Calculated properties

According to PBEsol on r²SCAN+rVV10 geometries, an unsupported ($\bar{1}$11) nanosheet comprising 6 cationic layers of m-Hf$_{0.5}$Zr$_{0.5}$O$_{2}$ (P21/c) (Hf/Zr alternate-plane ordering, clean, 1 Be-for-Hf substitution and 1 V_O per 44 Å² surface unit cell, dopants in the surface cation plane) (remark: the same calculation in r2SCAN+rVV10 missed its lab check) has a segregation energy of Be from the film's middle, negative if favorable of -1.916 eV per Be.